{"formula": "CsLaSi2Te2O12", "sg": "P-3", "xc": "HSE06 hybrid DFT", "calculated smallest valence-to-conduction band separation at the same k-point [eV]": 5.57}
{"formula": "ZnBeSi2N4", "sg": "I-4", "xc": "r²SCANh", "calculated smallest valence-to-conduction band separation at the same k-point [eV]": 4.97, "ρ [g/cm³]": 4.20, "E_hull (compound itself excluded from the hull) [meV per atom]": 54}